Calculated properties

formula & space group & method & result \\
\hline
Co1 Ga1 Sn1 & F-43m, no. 216 & PET-OMAD-S (machine-learned potential) & compression modulus 110 GPa \\
Bi1 Cd1 I6 Rb1 & P312, no. 149 & GGA-PBEsol & frequency of the lowest Γ-point optical mode (negative values denote imaginary frequencies) 17.17 cm-1; orientationally averaged electronic relative permittivity εr,∞ 4.469; static refractive index n(0) averaged over directions 2.114; birefringence Δn (ne − no) -0.299 \\